Simulation summary

r2SCAN+rVV10 gives Cs3TaSe4 (Pnma) (calculated at 300 K) a κ_L along a in a single 100 nm grain of 0.21 W/(m·K), an intragrain lattice thermal conductivity along b for a grain size of 100 nm of 0.24 W/(m·K) and a lattice thermal conductivity along the c axis within a single 100 nm grain of 0.20 W/(m·K).
r2SCAN+U predicts that Y2FeCrO6 (P21/c) (calculated at 600 K) has a κ_L along a in a single 100 nm grain of 2.7 W/(m·K), an intragrain lattice thermal conductivity along b for a grain size of 100 nm of 2.7 W/(m·K) and a lattice thermal conductivity along the c axis within a single 100 nm grain of 2.8 W/(m·K).
DFT-r2SCAN predicts that BaMgO2 (Cmcm) (calculated at 600 K) has a κ_L along a in a single 100 nm grain of 3.5 W/(m·K), an intragrain lattice thermal conductivity along b for a grain size of 100 nm of 1.9 W/(m·K) and a lattice thermal conductivity along the c axis within a single 100 nm grain of 2.9 W/(m·K).
r2SCAN+U+rVV10 gives CdI2-type TiCl2 (calculated at 300 K) a κ_L along a in a single 100 nm grain of 8.5 W/(m·K), an intragrain lattice thermal conductivity along b for a grain size of 100 nm of 8.5 W/(m·K) and a lattice thermal conductivity along the c axis within a single 100 nm grain of 0.96 W/(m·K).
DFT-r2SCAN gives Sr4N2HBr (R-3m) (calculated at 300 K) a κ_L along a in a single 100 nm grain of 4.2 W/(m·K), an intragrain lattice thermal conductivity along b for a grain size of 100 nm of 4.2 W/(m·K) and a lattice thermal conductivity along the c axis within a single 100 nm grain of 0.98 W/(m·K).
r2SCAN+U predicts that Sr3Mn2TiO9 (P-3m1) (calculated at 300 K) has a κ_L along a in a single 100 nm grain of 6.5 W/(m·K), an intragrain lattice thermal conductivity along b for a grain size of 100 nm of 6.5 W/(m·K) and a lattice thermal conductivity along the c axis within a single 100 nm grain of 6.1 W/(m·K).
DFT-r2SCAN gives ordered Sn0.25Ge0.25Si0.5 (I-42d) (calculated at 600 K) a κ_L along a in a single 100 nm grain of 9.8 W/(m·K), an intragrain lattice thermal conductivity along b for a grain size of 100 nm of 9.8 W/(m·K) and a lattice thermal conductivity along the c axis within a single 100 nm grain of 8.5 W/(m·K).
DFT-r2SCAN gives NaBa3BiO6 (R-3c) (at 600 K) a κ_L along a in a single 100 nm grain of 1.4 W/(m·K), an intragrain lattice thermal conductivity along b for a grain size of 100 nm of 1.4 W/(m·K) and a lattice thermal conductivity along the c axis within a single 100 nm grain of 1.5 W/(m·K).
DFT-r2SCAN gives Cu2FeSiS4 (I-42m) (at 300 K) a κ_L along a in a single 100 nm grain of 3.5 W/(m·K), an intragrain lattice thermal conductivity along b for a grain size of 100 nm of 3.5 W/(m·K) and a lattice thermal conductivity along the c axis within a single 100 nm grain of 2.9 W/(m·K).
r2SCAN+U predicts that Fe3TeO8 (P2) (calculated at 300 K) has a κ_L along a in a single 100 nm grain of 6.6 W/(m·K), an intragrain lattice thermal conductivity along b for a grain size of 100 nm of 5.7 W/(m·K) and a lattice thermal conductivity along the c axis within a single 100 nm grain of 8.5 W/(m·K).
r2SCAN+U predicts that MoO2Te (P-1) (calculated at 300 K) (remark: metallic, and in good metals electrons carry most of the heat; the lattice part leaves out scattering by electrons, so may be too high) has a κ_L along a in a single 100 nm grain of 6.2 W/(m·K), an intragrain lattice thermal conductivity along b for a grain size of 100 nm of 6.3 W/(m·K) and a lattice thermal conductivity along the c axis within a single 100 nm grain of 4.4 W/(m·K).
DFT-r2SCAN predicts that Sr2GaTaO6 (C2/m) (calculated at 300 K) has a κ_L along a in a single 100 nm grain of 3.9 W/(m·K), an intragrain lattice thermal conductivity along b for a grain size of 100 nm of 4.1 W/(m·K) and a lattice thermal conductivity along the c axis within a single 100 nm grain of 4.3 W/(m·K).
DFT-r2SCAN gives Na2LiIrO4 (P2/m) (calculated at 600 K) a κ_L along a in a single 100 nm grain of 1.8 W/(m·K), an intragrain lattice thermal conductivity along b for a grain size of 100 nm of 5.5 W/(m·K) and a lattice thermal conductivity along the c axis within a single 100 nm grain of 1.9 W/(m·K).
DFT-r2SCAN predicts that Zr2Pt2GaSb (I-42d) (calculated at 300 K) has a κ_L along a in a single 100 nm grain of 6.8 W/(m·K), an intragrain lattice thermal conductivity along b for a grain size of 100 nm of 6.8 W/(m·K) and a lattice thermal conductivity along the c axis within a single 100 nm grain of 6.3 W/(m·K).
DFT-r2SCAN gives BaRhF5 (P212121) (calculated at 600 K) a κ_L along a in a single 100 nm grain of 0.80 W/(m·K), an intragrain lattice thermal conductivity along b for a grain size of 100 nm of 0.80 W/(m·K) and a lattice thermal conductivity along the c axis within a single 100 nm grain of 0.88 W/(m·K).
r2SCAN+rVV10 predicts that Mg4CdTe5 (P3m1) (at 300 K) has a κ_L along a in a single 100 nm grain of 3.8 W/(m·K), an intragrain lattice thermal conductivity along b for a grain size of 100 nm of 3.8 W/(m·K) and a lattice thermal conductivity along the c axis within a single 100 nm grain of 1.5 W/(m·K).
DFT-r2SCAN gives HfGeO4 (I41/amd) (calculated at 300 K) a κ_L along a in a single 100 nm grain of 7.7 W/(m·K), an intragrain lattice thermal conductivity along b for a grain size of 100 nm of 7.7 W/(m·K) and a lattice thermal conductivity along the c axis within a single 100 nm grain of 8.7 W/(m·K).
r2SCAN+U gives NiTe6O13 (R-3) (calculated at 600 K) a κ_L along a in a single 100 nm grain of 1.2 W/(m·K), an intragrain lattice thermal conductivity along b for a grain size of 100 nm of 1.2 W/(m·K) and a lattice thermal conductivity along the c axis within a single 100 nm grain of 0.96 W/(m·K).
DFT-r2SCAN gives YSc2N3 (P-3m1) (calculated at 600 K) a κ_L along a in a single 100 nm grain of 6.2 W/(m·K), an intragrain lattice thermal conductivity along b for a grain size of 100 nm of 6.2 W/(m·K) and a lattice thermal conductivity along the c axis within a single 100 nm grain of 5.1 W/(m·K).
r2SCAN+rVV10 predicts that CaIn2As2 (R-3m) (calculated at 600 K) has a κ_L along a in a single 100 nm grain of 2.1 W/(m·K), an intragrain lattice thermal conductivity along b for a grain size of 100 nm of 2.1 W/(m·K) and a lattice thermal conductivity along the c axis within a single 100 nm grain of 1.8 W/(m·K).
r2SCAN+rVV10 predicts that CuInGeSe4 (I-4) (calculated at 600 K) has a κ_L along a in a single 100 nm grain of 1.2 W/(m·K), an intragrain lattice thermal conductivity along b for a grain size of 100 nm of 1.2 W/(m·K) and a lattice thermal conductivity along the c axis within a single 100 nm grain of 1.9 W/(m·K).
DFT-r2SCAN gives YScTeO6 (P-31c) (calculated at 300 K) a κ_L along a in a single 100 nm grain of 6.1 W/(m·K), an intragrain lattice thermal conductivity along b for a grain size of 100 nm of 6.1 W/(m·K) and a lattice thermal conductivity along the c axis within a single 100 nm grain of 5.1 W/(m·K).
DFT-r2SCAN predicts that HoSF (P4/nmm) (calculated at 300 K) has a κ_L along a in a single 100 nm grain of 4.0 W/(m·K), an intragrain lattice thermal conductivity along b for a grain size of 100 nm of 4.0 W/(m·K) and a lattice thermal conductivity along the c axis within a single 100 nm grain of 2.9 W/(m·K).
DFT-r2SCAN predicts that Ba2Y(BO3)2Cl (P21/m) (calculated at 300 K) has a κ_L along a in a single 100 nm grain of 1.2 W/(m·K), an intragrain lattice thermal conductivity along b for a grain size of 100 nm of 1.3 W/(m·K) and a lattice thermal conductivity along the c axis within a single 100 nm grain of 0.83 W/(m·K).
r2SCAN+U gives Mn2FeWO6 (P1) (at 300 K) a κ_L along a in a single 100 nm grain of 2.6 W/(m·K), an intragrain lattice thermal conductivity along b for a grain size of 100 nm of 2.4 W/(m·K) and a lattice thermal conductivity along the c axis within a single 100 nm grain of 2.2 W/(m·K).
r2SCAN+U gives α-NaMnO2 (calculated at 600 K) a κ_L along a in a single 100 nm grain of 3.2 W/(m·K), an intragrain lattice thermal conductivity along b for a grain size of 100 nm of 11 W/(m·K) and a lattice thermal conductivity along the c axis within a single 100 nm grain of 2.3 W/(m·K).
DFT-r2SCAN predicts that Cu2Mg(PO4)2 (P1) (at 300 K) has a κ_L along a in a single 100 nm grain of 4.6 W/(m·K), an intragrain lattice thermal conductivity along b for a grain size of 100 nm of 3.2 W/(m·K) and a lattice thermal conductivity along the c axis within a single 100 nm grain of 4.1 W/(m·K).
DFT-r2SCAN gives LaAu2O4 (C2/c) (calculated at 300 K) a κ_L along a in a single 100 nm grain of 5.2 W/(m·K), an intragrain lattice thermal conductivity along b for a grain size of 100 nm of 5.3 W/(m·K) and a lattice thermal conductivity along the c axis within a single 100 nm grain of 5.1 W/(m·K).
DFT-r2SCAN gives SrCa2S3 (Immm) (calculated at 600 K) a κ_L along a in a single 100 nm grain of 3.4 W/(m·K), an intragrain lattice thermal conductivity along b for a grain size of 100 nm of 3.2 W/(m·K) and a lattice thermal conductivity along the c axis within a single 100 nm grain of 2.5 W/(m·K).
DFT-r2SCAN gives melilite-type Nd2Be2SiO7 (calculated at 600 K) a κ_L along a in a single 100 nm grain of 3.5 W/(m·K), an intragrain lattice thermal conductivity along b for a grain size of 100 nm of 3.5 W/(m·K) and a lattice thermal conductivity along the c axis within a single 100 nm grain of 2.6 W/(m·K).
r2SCAN+U gives ZnMn2SnO6 (R3) (calculated at 300 K) a κ_L along a in a single 100 nm grain of 4.0 W/(m·K), an intragrain lattice thermal conductivity along b for a grain size of 100 nm of 4.0 W/(m·K) and a lattice thermal conductivity along the c axis within a single 100 nm grain of 2.9 W/(m·K).
DFT-r2SCAN predicts that Ca2ZnPN (P21/m) (at 300 K) has a κ_L along a in a single 100 nm grain of 3.4 W/(m·K), an intragrain lattice thermal conductivity along b for a grain size of 100 nm of 4.7 W/(m·K) and a lattice thermal conductivity along the c axis within a single 100 nm grain of 2.2 W/(m·K).